First-principles data

Q: What does DFT-PBEsol give for YScTa2Ir4SbP3 in Pm?
A: The enthalpy of mixing ΔH_mix from the Pm end members YScTa2Ir4Sb4 and YScTa2Ir4P4 is 21.21 meV atom⁻¹.

Task: estimate the HSE03 result for YScTa2Ir4Sb3P in Pm (remark: doubtful: it includes the strain energy of another functional's geometry).
Answer: enthalpy of mixing ΔH_mix from the Pm end members YScTa2Ir4Sb4 and YScTa2Ir4P4 31.09 meV atom⁻¹